DFT results

At the r2SCAN ΔSCF on r2SCAN+rVV10 geometries level, an N atom (in a molecule with no bond to the surface; bonded to H, N and C) of intact adsorbed benzotriazole on amorphous SiO₂ with 4.1 OH groups/nm² (coverage 0.69 per nm²) (remark: not checked against measurements; one small patch, and a learned potential made the glass; the surface is metastable, as it has a lower form) shows a core-level N 1s binding-energy shift (relative to N bonded to H, C and N in gaseous benzotriazole) of 0.08 eV, an initial-state part of the N 1s shift (relative to N bonded to H, C and N in gaseous benzotriazole) of 0.89 eV and a final-state (screening) part of the N 1s shift (relative to N bonded to H, C and N in gaseous benzotriazole) of -0.81 eV.